Computed values

Q: What does PBEsol ΔSCF on r²SCAN geometries give for interstitial hydrogen complexed with a vacant boron site in hexagonal BN (at the measured lattice, charge -2, atom: N with 1 H at 1.06 Å and 2 B at 1.40 to 1.41 Å, 1.1 Å from the defect) (remark: such values missed their lab check)?
A: The N 1s core-level shift (CLS) referenced to the ideal bulk crystal is -2.58 eV.

Q: What does HSE06 ΔSCF on r²SCAN+rVV10 geometries give for an N atom (in C6H4N3; bonded to C and N, and to Hf of the surface) of reacted benzotriazole (split into C6H4N3 (on Hf) and H (on O)) on clean m-HfO2(-111) (coverage 0.76 per nm²) (remark: not checked against measurements; other products may be lower)?
A: The core-level N 1s binding-energy shift (relative to N bonded to N and C in gaseous benzotriazole) is -0.82 eV.

Task: estimate the r²SCAN ΔSCF on HSE06 geometries result for an N atom (bonded to 3 Ga at 1.87 to 1.94 Å and 1 Ge at 2.03 Å; bonded to the added Ge; 1.6 Å into the GaN from the interface at the Ga face (0001) of GaN) at a Ga dangling bond (backed by three N) with Ge in place of the Ga (charge 0; 0.4 Å into the GaN from the interface at the Ga face (0001) of GaN) in a stack of GaN capped with SiO2 on its polar surfaces (remark: atoms' shifts narrowly missed their lab check; one small model of the interface).
Answer: N 1s CLS vs. the mean BE in the defect-free GaN interior -0.58 eV

Q: What does r²SCAN ΔSCF on HSE06 geometries give for an N atom (bonded to 1 H at 1.00 Å and 3 Ga at 1.96 Å; bonded to the added H; 3.9 Å into the GaN from the interface at the Ga face (0001) of GaN) at interstitial H (charge +1; 5.0 Å into the GaN from the interface at the Ga face (0001) of GaN) in a stack of epitaxial Al0.25Ga0.75N on GaN(0001) with no misfit strain relaxation (remark: atoms' shifts narrowly missed their lab check; one small model of the interface; the alloy is an ordered stand-in)?
A: The N 1s chemical shift relative to the same atom in the absence of the defect is 1.25 eV.

Q: What does PBEsol ΔSCF on HSE06 geometries give for an N atom (bonded to 2 Si at 1.68 to 1.72 Å and 1 Ga at 1.91 Å; 2.7 Å from the defect's centre; 1.1 Å into the amorphous Si3N4 from the interface at the Ga face (0001) of GaN) at an N dangling bond (backed by two Si and one Ga) (charge -1; 1.2 Å into the amorphous Si3N4 from the interface at the Ga face (0001) of GaN) in a stack of GaN capped with Si3N4 on its polar surfaces (remark: atoms' shifts narrowly missed their lab check; one small model of the interface)?
A: The N 1s chemical shift relative to the same atom in the absence of the defect is -0.70 eV, the initial-state contribution to the N 1s core-level shift relative to the same atom without the defect is -0.67 eV and the contribution of final-state screening to the nitrogen 1s XPS shift compared with the same atom without the defect is -0.03 eV.

Q: What does RPBE ΔSCF on r²SCAN+rVV10 geometries give for an N atom (bonded to 2 C and Ti; one of 2 alike) of intact adsorbed Ti(NMe2)4 on adsorbate-free Al(111) (coverage 0.91 per nm²) (remark: not checked against measurements; partly dissociated, with a bond stretched by over 18%; the hole is probably overscreened in this small cell)?
A: The N 1s BE shift vs. N bonded to 2 C and Ti in Ti(NMe2)4(g) (adsorbate-free surface WF added) is -0.45 eV.

Task: estimate the PBEsol ΔSCF on r²SCAN+rVV10 geometries result for an N atom (bonded to 2 C and Al; accepting an H bond from O; one of 3 alike) of intact adsorbed Al(NMe2)3 on hydroxylated alpha-phase Al2O3 (0001) with 15.3 × 10¹⁴ bridging OH groups per cm² (coverage 0.73 per nm²) (remark: not checked against measurements).
Answer: N 1s binding energy shift relative to N bonded to 2 C and Al in gas-phase Al(NMe2)3 -1.71 eV

Q: What does PBEsol ΔSCF on HSE06 geometries give for an N atom (bonded to 1 H at 1.02 Å and 2 Si at 1.67 to 1.83 Å; 2.8 Å from the defect's centre; 1.1 Å into the amorphous Si3N4 from the interface) at an N vacancy (charge +1; 2.2 Å into the amorphous Si3N4 from the interface) in a stack of Si3N4 on (111)-oriented Si (remark: atoms' shifts narrowly missed their lab check; one small model of the interface)?
A: The E_B − ⟨E_B⟩ for N 1s (average taken inside the amorphous Si3N4 without the defect) is 1.40 eV, the initial-state N 1s CLS vs. the mean line of the defect-free a-Si3N4 interior is 1.69 eV and the screening contribution to the N 1s binding-energy shift with respect to the average inside the a-Si3N4 without the defect is -0.29 eV.

Task: estimate the PBEsol ΔSCF on r²SCAN+rVV10 geometries result for an N atom (bonded to 2 C and Zr) of intact adsorbed ZrCp(NMe2)3 on NiSi(010) (clean surface, Pnma indexing, b = shortest axis) (coverage 0.44 per nm²) (remark: not checked against measurements; the thin slab distorts; the surface is metastable, as it has a lower form; partly dissociated, with a bond stretched by over 18%).
Answer: core-level N 1s binding-energy shift (relative to N bonded to 2 C and Zr in gaseous ZrCp(NMe2)3, a mean over 3 such atoms, after adding the adsorbate-free surface's work function) -0.06 eV

Task: estimate the r²SCAN ΔSCF on r²SCAN+rVV10 geometries result for an N atom (in C10H29N5Ta; bonded to 2 C and Ta; N-C 1.45 to 1.46 Å, N-Ta 2.06 Å; one of 2 alike) of reacted Ta(NMe2)5 (split into C8H23N4Ta (on N and Si), H (on N) and C2H6N (on Si)) on bare β-Si3N4(0001) (coverage 0.67 per nm²) (remark: not checked against measurements; the surface is metastable, as it has a lower form; other products may be lower).
Answer: N 1s BE shift, ref. N bonded to 2 C and Ta in gaseous Ta(NMe2)5, averaged over 5 such atoms 1.04 eV, ground-state (initial-state) contribution to the N 1s binding-energy shift relative to N bonded to 2 C and Ta in gaseous Ta(NMe2)5, averaged over 5 such atoms 2.19 eV and final-state (screening) part of the N 1s shift relative to N bonded to 2 C and Ta in gaseous Ta(NMe2)5, a mean over 5 such atoms -1.15 eV

Q: What does PBEsol ΔSCF on r²SCAN geometries give for interstitial hydrogen complexed with gallium-site lithium in gallium nitride (GaN) (charge -1, atom: N with 1 H at 1.01 Å and 3 Ga at 1.95 Å, 1.0 Å from the defect) (remark: such values missed their lab check)?
A: The N 1s core-level shift (CLS) referenced to the ideal bulk crystal is 0.39 eV.

Q: What does HSE06 ΔSCF on r²SCAN+rVV10 geometries give for an N atom (in C8H26N4Zr; bonded to H, 2 C and Zr; donating an H bond to O; one of 2 alike) of reacted Zr(NMe2)4 (turned into C8H26N4Zr (with H2 from the slab, on O)) on surface-hydroxylated anatase TiO2(001) (4.7 OH_t/nm²) (coverage 0.78 per nm²) (remark: not checked against measurements; the real surface's full reconstruction is left out; other products may be lower)?
A: The N 1s binding energy shift with respect to N bound to 2 C and one Zr in gas-phase TDMAZr is 2.21 eV.

Task: estimate the HSE06 ΔSCF on r²SCAN+rVV10 geometries result for an N atom (in C6H18MoN3; bonded to 2 C and Mo; accepting an H bond from O; one of 3 alike) of the adsorbed product of the step O-H* + Mo(NMe2)4 → O-Mo(NMe2)3* + HNMe2 on α-cristobalite SiO2(101) with 4.9 single silanols per nm² (coverage 0.61 per nm²) (remark: not checked against measurements; the product may have lower forms).
Answer: ΔBE(N 1s) relative to N bonded to 2 C and Mo in vapor-phase Mo(NMe2)4 0.72 eV

Task: estimate the PBEsol ΔSCF on r²SCAN+rVV10 geometries result for an N atom (in C2H6N; bonded to 2 C, and to Zr of the surface; N-C 1.43 to 1.45 Å, N-surface Zr 2.13 Å) of the adsorbed product of the step Hf(NMe2)3* → Hf(NMe2)2* + NMe2* (earlier: Hf(NMe2)4 dissociates at its bond to NMe2) on bare monoclinic ZrO2(-111) (coverage 0.75 per nm²) (remark: not checked against measurements; the product may have lower forms).
Answer: N 1s core-level shift with respect to N bound to 2 C and Hf in gas-phase Hf(NMe2)4 -0.30 eV

Q: What does PBEsol ΔSCF on r²SCAN+rVV10 geometries give for an N atom (bonded to 2 C and Zr; N-C 1.37 to 1.45 Å, N-Zr 2.15 Å; one of 2 alike) of intact adsorbed ZrCp(NMe2)3 on Ir(111)-(2×2)-O (θ = 1/4, fcc sites) (coverage 0.98 per nm²) (remark: not checked against measurements)?
A: The core-level N 1s binding-energy shift (relative to N bonded to 2 C and Zr in gaseous ZrCp(NMe2)3, a mean over 3 such atoms, after adding the adsorbate-free surface's work function) is 0.33 eV.

Q: What does RPBE ΔSCF on r²SCAN+rVV10 geometries give for an N atom (bonded to 2 C and Zr) of intact adsorbed Zr(NMe2)4 on clean C54 TiSi2(001) surface (coverage 0.64 per nm²) (remark: not checked against measurements; the thin slab distorts; the surface is metastable, as it has a lower form; a bond of the surface opens; the hole is probably overscreened in this small cell; a charge-transfer final state, so the main line may lie higher)?
A: The N 1s BE shift (adsorbate-free surface WF added, ref. N bonded to 2 C and Zr in TDMAZ gas) is -0.93 eV.